- adsorbate-free Mo (110) facet, surface Mo atom (bonded to 10 Mo, and to C of the adsorbate; level with the adsorbate-free surface's top heavy atom; one of 2 alike) beside intact adsorbed RuCp2, coverage = 0.89/nm2: RPBE ΔSCF on r2SCAN+rVV10 geometries (remark: its lab check passed, but had no case like this; partly dissociated, with a bond stretched by over 18%) Mo 3d5/2 core-level binding energy (CLBE, Fermi-level reference, aligned to one measured peak) 227.71 eV, molybdenum 3d5/2 core-electron binding energy shift (ΔCEBE) from the same level in the substrate -0.19 eV
- interstitial iron near the Si(001)/SiO$_2$ interface (model 2), d = 1.5 Å into Si from interface 1, O-bonded (4) for q = +2, Si-bonded (6) for q = -2: DFT-HSE06 (remark: one site in one model; one charge is only metastable; includes a wider rearrangement of the stack; its rebonding leaves an atom further out short of a bond; the defect moves or rebonds away from this site) defect level (-1/-2) above E$_V$ of silicon 2.00 eV, separation of the Si conduction-band bottom from the -1/-2 charge-state transition level, E$_{CBM}$ − ε -0.87 eV, (-1/-2) charge transition level above the VBM of amorphous SiO$_2$ 5.76 eV, (-1/-2) charge transition level below the CBM of amorphous SiO$_2$ 1.72 eV
- TaTiN$_2$ (I4$_1$/amd), F bound to the Ta vacancy, F next to 6 N and 2 Ta and 1 Ti, one Ti atom moved from its own site to a site of Ta, including the vacancy's formation, F taken from HF with release of H2, removed Ta referred to the pure element: DFT-r2SCAN (remark: not checked against measurements; the real crystal is probably full of vacancies, unlike this ideal one) energy of solution ΔE$_{sol}$ (ZPE not included) 1.63 eV, E$_{sol}$ (with ZPE) 1.59 eV
- substitutionally N-doped HfS$_2$ (P-3m1, 1.04% of S sites, 3.1×10²⁰ cm⁻³), periodically doped bulk layered solid, neutral dopants, cell held at the pristine r2SCAN+rVV10 size and shape, no spin-orbit interaction: TASK on r2SCAN+rVV10 geometries (remark: the same calculation in HSE06 missed its lab check) c-axis optical mass m*$_{opt}$ (undoped host, rigid bands, same hole concentration) 0.393 m_e, optical effective mass perpendicular to the c axis of the undoped host in the rigid-band approximation at the same hole concentration 2.52 m_e